Computed values

Formula  Space group  Case  Method  Density of electronic states g(E) within roughly 0.4 eV on either side of the Fermi level [states/eV per atom]  Spin polarization near the Fermi level [%]  Maximum spin magnetic moment on a single atom [μ_B]
cubic MnCo2Ge  Fm-3m  Ni_Co, sublattice concentration 1/16  DFT (PBEsol)  0.445  35.96  3.066